Computed values

[HSE06 on r²SCAN geometries] InN (hexagonal, P63mc) with 6.25% C occupancy on the In site (2.0×10²¹ cm⁻³), periodic array of neutral dopants, undoped r2SCAN lattice, site symmetry m, no SOC (remark: not checked against measurements; the host is distorted throughout the cell; its carriers are neither clearly free nor bound): valence band edge shift due to doping (lowest split component) = -0.114 eV, lowest-sublevel spectral weight of the split valence band edge Ev = 15 %, change in energy with doping of the next-to-lowest level arising from valence band edge splitting = 0.011 eV, spectral weight of the second-lowest sublevel of the split valence band edge = 43 %
[HSE06 on r²SCAN geometries] BP (F-43m) with Cd on 6.25% of the B sites (2.7×10²¹ cm⁻³), periodic array of neutral dopants, at the undoped r2SCAN lattice, no spin-orbit coupling (remark: not checked against measurements; its carriers are neither clearly free nor bound; the valence band edge is ill-defined): valence band edge shift due to doping (lowest split component) = -1.097 eV, lowest-sublevel spectral weight of the split valence band edge Ev = 34 %, change in energy with doping of the next-to-lowest level arising from valence band edge splitting = 0.822 eV, spectral weight of the second-lowest sublevel of the split valence band edge = 58 %
[TASK on r²SCAN geometries] substitutionally Ge-doped MgZnO2 (Pmc21, 6.25% of Zn sites, 1.3×10²¹ cm⁻³), ordered alloy, charge-neutral dopants repeated periodically, cell at the pristine-host r2SCAN lattice, dopant site symmetry m (Cs), spin-orbit omitted (remark: not checked against measurements; another form is close in energy, and other methods may prefer it): valence band edge shift due to doping (lowest split component) = -0.235 eV, lowest-sublevel spectral weight of the split valence band edge Ev = 16 %, change in energy with doping of the next-to-lowest level arising from valence band edge splitting = 0.071 eV, spectral weight of the second-lowest sublevel of the split valence band edge = 63 %
[HSE06 on r²SCAN geometries] InN (hexagonal, P63mc) with 6.25% Si occupancy on the In site (2.0×10²¹ cm⁻³), periodically doped with neutral impurities, r2SCAN cell parameters from before doping, excluding SOC (remark: not checked against measurements): valence band edge shift due to doping (lowest split component) = -0.634 eV, lowest-sublevel spectral weight of the split valence band edge Ev = 8 %, change in energy with doping of the next-to-lowest level arising from valence band edge splitting = -0.048 eV, spectral weight of the second-lowest sublevel of the split valence band edge = 78 %
[HSE06 on r²SCAN geometries] As-site-doped AlAs (F-43m) with 6.8×10²⁰ Ge atoms per cm³ (3.12% of that sublattice), periodically doped with neutral impurities, r2SCAN cell parameters from before doping, excluding SOC (remark: not checked against measurements): doping-induced shift of the lowest level of the split valence band edge (minority spin) = -0.358 eV, minority-spin spectral weight of the lowest level of the split valence band edge = 24 %, ΔE on doping, 2nd-lowest split VBM level (minority spin) = 0.278 eV, minority-spin spectral weight of the second-lowest VBM sublevel = 75 %
[TASK on r²SCAN geometries] GaN (hexagonal, P63mc) with 6.25% Sn occupancy on the N site (2.7×10²¹ cm⁻³), periodically doped with neutral impurities, r2SCAN cell parameters from before doping, excluding SOC (remark: not checked against measurements): doping-induced valence-band-edge shift ΔEv for the lowest split component (majority spin) = -0.663 eV, spectral weight (SW) of the lowest-energy majority-spin level arising from VBM splitting = 8 %, doping-induced valence-band-edge shift ΔEv for the second-lowest split component (majority spin) = -0.138 eV, majority-spin spectral weight carried by the second-lowest level arising from the splitting of the valence band maximum (VBM) = 63 %, doping-induced shift of the third-lowest level of the split top of the valence band, majority-spin = 2.939 eV, spectral weight of the third-lowest VBM-derived level (majority spin) = 14 %
[TASK on r²SCAN geometries] MgZnO2 (Pmc21) with Ge on 12.5% of the Mg sites (2.6×10²¹ cm⁻³), ordered alloy, periodic array of neutral dopants, at the undoped r2SCAN lattice, no spin-orbit coupling (remark: not checked against measurements; the host is distorted throughout the cell; the valence band edge is ill-defined): valence band edge shift due to doping (lowest split component) = -0.267 eV, lowest-sublevel spectral weight of the split valence band edge Ev = 49 %, change in energy with doping of the next-to-lowest level arising from valence band edge splitting = 0.234 eV, spectral weight of the second-lowest sublevel of the split valence band edge = 31 %
[TASK on r²SCAN geometries] R3m InGaZnO4 with 11.1% of the Zn atoms replaced by Mn (1.4×10²¹ cm⁻³), gallium and zinc occupying different crystal layers, neutral dopant superlattice, r2SCAN cell parameters of the undoped host, SOC excluded (remark: not checked against measurements; the valence band edge is ill-defined): doping-induced valence-band-edge shift ΔEv for the lowest split component (majority spin) = -0.220 eV, spectral weight (SW) of the lowest-energy majority-spin level arising from VBM splitting = 58 %, doping-induced valence-band-edge shift ΔEv for the second-lowest split component (majority spin) = 1.116 eV, majority-spin spectral weight carried by the second-lowest level arising from the splitting of the valence band maximum (VBM) = 32 %
[TASK on r²SCAN geometries] Ia-3 In2O3 with 9.5×10²⁰ B atoms/cm³ occupying 3.12% of the In positions, neutral dopant in a periodic supercell, site coordinated by 6 O, undoped r2SCAN lattice parameters, site symmetry 1, without SOC (remark: not checked against measurements; another form is close in energy, and other methods may prefer it): valence band edge shift due to doping (lowest split component) = -0.174 eV, lowest-sublevel spectral weight of the split valence band edge Ev = 33 %, change in energy with doping of the next-to-lowest level arising from valence band edge splitting = 0.119 eV, spectral weight of the second-lowest sublevel of the split valence band edge = 38 %
[TASK on r²SCAN geometries] anatase TiO2 (I41/amd) with Si on 1.56% of the Ti sites (4.6×10²⁰ cm⁻³), periodic array of neutral dopants, at the undoped r2SCAN lattice, no spin-orbit coupling (remark: not checked against measurements): valence band edge shift due to doping (lowest split component) = -0.033 eV, lowest-sublevel spectral weight of the split valence band edge Ev = 49 %, change in energy with doping of the next-to-lowest level arising from valence band edge splitting = 0.076 eV, spectral weight of the second-lowest sublevel of the split valence band edge = 46 %
[r2SCAN] SiGe (F-43m) with O on 6.25% of the Si sites (1.5×10²¹ cm⁻³), ordered alloy, periodic array of neutral dopants, at the undoped r2SCAN lattice, site symmetry mm2, no spin-orbit coupling (remark: not checked against measurements; the host is distorted throughout the cell; another form is close in energy, and other methods may prefer it; its carriers are neither clearly free nor bound): valence band edge shift due to doping (lowest split component) = -0.366 eV, lowest-sublevel spectral weight of the split valence band edge Ev = 15 %, change in energy with doping of the next-to-lowest level arising from valence band edge splitting = -0.303 eV, spectral weight of the second-lowest sublevel of the split valence band edge = 27 %, shift upon doping of the third-lowest split VB-edge level = 0.009 eV, spectral weight of the third-lowest level into which the valence band edge splits = 27 %
[LAK on r²SCAN geometries] Si (Fd-3m) with V on 3.12% of the Si sites (1.5×10²¹ cm⁻³), periodic array of neutral dopants, at the undoped r2SCAN lattice, no spin-orbit coupling (remark: not checked against measurements; its carriers are neither clearly free nor bound; the valence band edge is ill-defined): doping-induced shift of the lowest level of the split valence band edge (minority spin) = -0.658 eV, minority-spin spectral weight of the lowest level of the split valence band edge = 18 %, ΔE on doping, 2nd-lowest split VBM level (minority spin) = 0.122 eV, minority-spin spectral weight of the second-lowest VBM sublevel = 72 %
[HSE06 on r²SCAN geometries] BN in the cubic F-43m structure with 1.56% of the N atoms replaced by Ge (1.3×10²¹ cm⁻³), periodically repeated neutral impurity with 3m point symmetry, at the pure host's r2SCAN lattice constants, SOC not included (remark: not checked against measurements; another form is close in energy, and other methods may prefer it): doping-induced valence-band-edge shift ΔEv for the lowest split component (majority spin) = -0.189 eV, spectral weight (SW) of the lowest-energy majority-spin level arising from VBM splitting = 84 %, doping-induced valence-band-edge shift ΔEv for the second-lowest split component (majority spin) = 1.832 eV, majority-spin spectral weight carried by the second-lowest level arising from the splitting of the valence band maximum (VBM) = 8 %
[TASK on r²SCAN geometries] In-site-doped InP (F-43m) with 3.1×10²⁰ Hg atoms per cm³ (1.56% of that sublattice), ordered neutral dopants, r2SCAN+rVV10 lattice parameters of the pristine host, spin-orbit coupling neglected (remark: not checked against measurements): valence band edge shift due to doping (lowest split component) = -0.346 eV, lowest-sublevel spectral weight of the split valence band edge Ev = 10 %, change in energy with doping of the next-to-lowest level arising from valence band edge splitting = 0.088 eV, spectral weight of the second-lowest sublevel of the split valence band edge = 89 %
[r2SCAN] germanium-doped TiO2 in the anatase (I41/amd) structure (Ge on 3.12% of Ti sites, 9.1×10²⁰ Ge atoms per cm³), periodically doped with neutral impurities, r2SCAN cell parameters from before doping, excluding SOC (remark: not checked against measurements): valence band edge shift due to doping (lowest split component) = -0.071 eV, lowest-sublevel spectral weight of the split valence band edge Ev = 14 %, change in energy with doping of the next-to-lowest level arising from valence band edge splitting = 0.018 eV, spectral weight of the second-lowest sublevel of the split valence band edge = 85 %
[HSE06 on r²SCAN geometries] F-43m 3C-SiC with Mg impurities filling 6.25% of the Si sites (N_Mg = 3.0×10²¹ cm⁻³), periodically doped with neutral impurities, r2SCAN cell parameters from before doping, excluding SOC (remark: not checked against measurements; its carriers are neither clearly free nor bound; the valence band edge is ill-defined): doping-induced shift of the lowest level of the split valence band edge (minority spin) = -0.361 eV, minority-spin spectral weight of the lowest level of the split valence band edge = 56 %, ΔE on doping, 2nd-lowest split VBM level (minority spin) = 1.103 eV, minority-spin spectral weight of the second-lowest VBM sublevel = 40 %
[LAK on r²SCAN geometries] B-site-doped BAs (F-43m) with 5.7×10²⁰ Zn atoms per cm³ (1.56% of that sublattice), periodically doped with neutral impurities, r2SCAN cell parameters from before doping, excluding SOC (remark: not checked against measurements): valence band edge shift due to doping (lowest split component) = -0.564 eV, lowest-sublevel spectral weight of the split valence band edge Ev = 18 %, change in energy with doping of the next-to-lowest level arising from valence band edge splitting = 0.191 eV, spectral weight of the second-lowest sublevel of the split valence band edge = 80 %
[r2SCAN] Tl-substituted 4H-SiC (P63mc, 2.78% of C atoms replaced, dopant density 1.3×10²¹ cm⁻³), periodic supercell, dopant charge state q = 0, h site next to 4 Si, undoped r2SCAN cell parameters, site point group 3m, SOC not included (remark: not checked against measurements; another form is close in energy, and other methods may prefer it): doping-induced valence-band-edge shift ΔEv for the lowest split component (majority spin) = -0.183 eV, spectral weight (SW) of the lowest-energy majority-spin level arising from VBM splitting = 81 %, doping-induced valence-band-edge shift ΔEv for the second-lowest split component (majority spin) = 2.003 eV, majority-spin spectral weight carried by the second-lowest level arising from the splitting of the valence band maximum (VBM) = 10 %
[TASK on r²SCAN geometries] diamond (Fd-3m) with Ga on 1.56% of the C sites (2.8×10²¹ cm⁻³), periodic array of neutral dopants, at the undoped r2SCAN lattice, no spin-orbit coupling (remark: not checked against measurements; its carriers are neither clearly free nor bound; the valence band edge is ill-defined): valence band edge shift due to doping (lowest split component) = -1.171 eV, lowest-sublevel spectral weight of the split valence band edge Ev = 29 %, change in energy with doping of the next-to-lowest level arising from valence band edge splitting = 0.657 eV, spectral weight of the second-lowest sublevel of the split valence band edge = 67 %
[r2SCAN] chlorine-doped TiO2 in the anatase (I41/amd) structure (Cl on 1.56% of O sites, 9.1×10²⁰ Cl atoms per cm³), periodic array of neutral dopants, undoped r2SCAN lattice, site symmetry m, no SOC (remark: not checked against measurements; another form is close in energy, and other methods may prefer it): valence band edge shift due to doping (lowest split component) = -0.095 eV, lowest-sublevel spectral weight of the split valence band edge Ev = 21 %, change in energy with doping of the next-to-lowest level arising from valence band edge splitting = -0.026 eV, spectral weight of the second-lowest sublevel of the split valence band edge = 66 %
[r2SCAN] Mn-substituted 4H-SiC (P63mc, 2.78% of Si atoms replaced, dopant density 1.3×10²¹ cm⁻³), neutral dopants periodically arranged on quasi-cubic sites (4 C neighbors, symmetry 3m), undoped lattice constants from r2SCAN, SOC omitted (remark: not checked against measurements; another form is close in energy, and other methods may prefer it): doping-induced valence-band-edge shift ΔEv for the lowest split component (majority spin) = -0.124 eV, spectral weight (SW) of the lowest-energy majority-spin level arising from VBM splitting = 83 %, doping-induced valence-band-edge shift ΔEv for the second-lowest split component (majority spin) = 1.539 eV, majority-spin spectral weight carried by the second-lowest level arising from the splitting of the valence band maximum (VBM) = 11 %
[r2SCAN] Ge (Fd-3m) substitutionally doped with 1.4×10²¹ cm⁻³ Ti (3.12 at.%), periodic charge-neutral doping, pristine r2SCAN lattice constants, SOC not included, using the L-valley conduction band edge (remark: not checked against measurements): valence band edge shift due to doping (lowest split component) = -0.293 eV, lowest-sublevel spectral weight of the split valence band edge Ev = 76 %, change in energy with doping of the next-to-lowest level arising from valence band edge splitting = 1.798 eV, spectral weight of the second-lowest sublevel of the split valence band edge = 13 %
[r2SCAN] Be-substituted 4H-SiC (P63mc, 6.25% of Si atoms replaced, dopant density 3.0×10²¹ cm⁻³), periodic supercell, dopant charge state q = 0, h site next to 4 C, undoped r2SCAN cell parameters, site point group 3m, SOC not included (remark: not checked against measurements; another form is close in energy, and other methods may prefer it; its carriers are neither clearly free nor bound; the valence band edge is ill-defined): doping-induced shift of the lowest level of the split valence band edge (minority spin) = -0.239 eV, minority-spin spectral weight of the lowest level of the split valence band edge = 48 %, ΔE on doping, 2nd-lowest split VBM level (minority spin) = 0.672 eV, minority-spin spectral weight of the second-lowest VBM sublevel = 49 %
[r2SCAN] Si-site-doped SiGe (F-43m) with 7.3×10²⁰ Mg atoms per cm³ (3.12% of that sublattice), ordered alloy, periodic dopants in charge state q = 0, undoped lattice parameters from r2SCAN, w/o SOC (remark: not checked against measurements): doping-induced shift of the lowest level of the split valence band edge (minority spin) = -0.543 eV, minority-spin spectral weight of the lowest level of the split valence band edge = 23 %, ΔE on doping, 2nd-lowest split VBM level (minority spin) = 0.281 eV, minority-spin spectral weight of the second-lowest VBM sublevel = 75 %
[LAK on r²SCAN geometries] AlAs (F-43m) with Cd on 3.12% of the Al sites (6.8×10²⁰ cm⁻³), periodic array of neutral dopants, at the undoped r2SCAN lattice, no spin-orbit coupling (remark: not checked against measurements): valence band edge shift due to doping (lowest split component) = -0.390 eV, lowest-sublevel spectral weight of the split valence band edge Ev = 19 %, change in energy with doping of the next-to-lowest level arising from valence band edge splitting = 0.163 eV, spectral weight of the second-lowest sublevel of the split valence band edge = 79 %
[LAK on r²SCAN geometries] heavily silicon-doped GaP (F-43m, 1.5×10²¹ dopant atoms/cm³ on 6.25% of the phosphorus sites), periodically doped with neutral impurities, r2SCAN cell parameters from before doping, excluding SOC (remark: not checked against measurements): valence band edge shift due to doping (lowest split component) = -0.725 eV, lowest-sublevel spectral weight of the split valence band edge Ev = 12 %, change in energy with doping of the next-to-lowest level arising from valence band edge splitting = 0.287 eV, spectral weight of the second-lowest sublevel of the split valence band edge = 87 %
[LAK on r²SCAN geometries] 3C-SiC (space group F-43m) with 1.56% of the C atoms replaced by Tl (7.6×10²⁰ cm⁻³), periodically doped with neutral impurities, r2SCAN cell parameters from before doping, excluding SOC (remark: not checked against measurements): doping-induced valence-band-edge shift ΔEv for the lowest split component (majority spin) = -0.116 eV, spectral weight (SW) of the lowest-energy majority-spin level arising from VBM splitting = 88 %, doping-induced valence-band-edge shift ΔEv for the second-lowest split component (majority spin) = 1.707 eV, majority-spin spectral weight carried by the second-lowest level arising from the splitting of the valence band maximum (VBM) = 8 %
[LAK on r²SCAN geometries] ZnO (hexagonal, P63mc) with 6.25% As occupancy on the Zn site (2.6×10²¹ cm⁻³), periodic array of neutral dopants, undoped r2SCAN lattice, site symmetry m, no SOC (remark: not checked against measurements): valence band edge shift due to doping (lowest split component) = -0.098 eV, lowest-sublevel spectral weight of the split valence band edge Ev = 13 %, change in energy with doping of the next-to-lowest level arising from valence band edge splitting = 0.000 eV, spectral weight of the second-lowest sublevel of the split valence band edge = 53 %
[TASK on r²SCAN geometries] MgZnO2 (Pmc21) with Zr on 12.5% of the Zn sites (2.6×10²¹ cm⁻³), ordered alloy, periodic array of neutral dopants, at the undoped r2SCAN lattice, no spin-orbit coupling (remark: not checked against measurements; the host is distorted throughout the cell; the valence band edge is ill-defined): valence band edge shift due to doping (lowest split component) = -0.503 eV, lowest-sublevel spectral weight of the split valence band edge Ev = 12 %, change in energy with doping of the next-to-lowest level arising from valence band edge splitting = -0.064 eV, spectral weight of the second-lowest sublevel of the split valence band edge = 44 %